* stannite Cu2CdSnSe4 (I-42m), neutral Se vacancy, 32-atom cell, from the pure elements: PBEsol formation energy 1.65 eV
* rhombohedral CuAl$_7$ (R-3m, no. 166), neutral Al$_{\mathrm{Cu}}$ center, 32-atom supercell, Al-rich conditions: MACE-MPA-0 (machine-learned potential) formation energy 0.18 eV
* tetragonal ordered Ge$_{0.75}$Si$_{0.25}$ (P-4m2, no. 115), neutral V$_{\mathrm{Si}}$ center, 32-atom supercell, Ge-rich conditions: r2SCAN (remark: doubtful: it includes the strain energy of another functional's geometry) formation energy 3.42 eV
* WMoN2 (Pmm2), neutral N vacancy (next to 2 Mo and 4 W), 32-atom cell, from the pure elements: PET-OMAD-S (machine-learned potential) formation energy 0.85 eV
* InGa3Se2S2 (P3m1), neutral S vacancy (next to 3 In), 32-atom cell, from the pure elements: PBE+D3(BJ) (remark: doubtful) formation energy 2.16 eV
* wurtzite BP, neutral P$_{\mathrm{i}}$ center, 36-atom supercell, B-rich conditions: PBEsol (remark: doubtful: it includes the strain energy of another functional's geometry) formation energy 7.71 eV
* CuAu-ordered GaP$_{0.5}$As$_{0.5}$, neutral P$_{\mathrm{Ga}}$ center, 32-atom supercell at +1% equibiaxial strain parallel to (001), pure elements as reservoirs: WC (remark: doubtful: it includes the strain energy of another functional's geometry) formation energy 2.39 eV
* L12 PdAu$_3$ (Pm-3m, no. 221), neutral C$_{\mathrm{i}}$ center, 32-atom supercell, Pd-rich conditions: SevenNet-l3i5 (machine-learned potential) formation energy 3.35 eV
* Bi3SbSe2Te4 (Cm), neutral Se vacancy (site 2 of 2), 30-atom cell, from the pure elements: r²SCAN+D4 (remark: doubtful: it includes the strain energy of another functional's geometry) formation energy 1.89 eV
* trigonal NiAl$_2$ (P-3m1, no. 164), neutral V$_{\mathrm{Ni}}$ center, 27-atom supercell, Ni-rich conditions: r2SCAN formation energy 1.71 eV
* Ti2P (P-62m), neutral Ti-on-P antisite (site 1 of 2), 27-atom cell, P-rich: PBE formation energy 6.04 eV
* hexagonal NbSSe (P-6m2, no. 187), neutral V$_{\mathrm{Nb}}$ center (next to 6 S), supercell size: 24 atoms, reference: pure elements: PBE+D3(BJ) formation energy 5.79 eV
* IrCoNiSi6 (Imm2), neutral Co-on-Ir antisite, 36-atom cell, from the pure elements: PBEsol formation energy 0.03 eV
* Sc2AlN3 (P2/m), neutral Sc vacancy (site 3 of 3), 24-atom cell, from the pure elements: PBE formation energy 9.41 eV
* tetragonal MgAl$_2$S$_2$Se$_2$ (I4$_1$md, no. 109), neutral V$_{\mathrm{Al}}$ center, supercell size: 28 atoms, reference: pure elements: PBEsol formation energy 5.33 eV
* CuAu-ordered InAlAs2 (P-4m2), neutral Al-on-In antisite, 32-atom cell, from the pure elements: SCAN (remark: doubtful: it includes the strain energy of another functional's geometry) formation energy -0.54 eV
* rhombohedral SnP$_3$ (R-3m, no. 166), neutral V$_{\mathrm{Sn}}$ center, 32-atom supercell, Sn-rich conditions: LAK (remark: doubtful: it includes the strain energy of another functional's geometry) formation energy -0.02 eV
* hexagonal ordered W$_{0.25}$Mo$_{0.75}$Te$_2$ (P-6m2, no. 187), neutral V$_{\mathrm{Te}}$ center (site 2 of 4), supercell size: 36 atoms, reference: pure elements: rev-vdW-DF2 formation energy 2.33 eV
* monoclinic Pt$_3$PdSi$_4$ (Pm, no. 6), neutral V$_{\mathrm{Pd}}$ center, supercell size: 32 atoms, reference: pure elements: PBEsol formation energy 1.82 eV
* tetragonal LaPdGa$_6$ (P4/mmm, no. 123), neutral V$_{\mathrm{La}}$ center, supercell size: 32 atoms, reference: pure elements: PBE formation energy 3.37 eV
* rhombohedral graphite (C) (R-3m), neutral C vacancy, 32-atom cell, from the pure elements: SCC-DFTB+LJ (tight binding) (remark: doubtful: it includes the strain energy of another functional's geometry) formation energy 8.30 eV [experimental value: C (graphite, P63/mmc): vacancy formation energy = 7 eV]
* Sn2Ge5Si (R3m), neutral Si-on-Ge antisite (site 2 of 5), 32-atom cell, from the pure elements: r2SCAN formation energy 0.13 eV
* rhombohedral InScZnO$_4$ (R3m, no. 160), neutral V$_{\mathrm{O}}$ center (next to 1 Sc and 3 Zn), supercell size: 28 atoms, reference: pure elements: MACE-MPA-0 (machine-learned potential) formation energy 5.00 eV
* monoclinic ordered Hf$_{0.5}$Ti$_{0.5}$MoSi$_2$ (C2/m, no. 12), neutral B$_{\mathrm{i}}$ center, supercell size: 32 atoms, reference: pure elements: AM05 (remark: doubtful: it includes the strain energy of another functional's geometry) formation energy 0.33 eV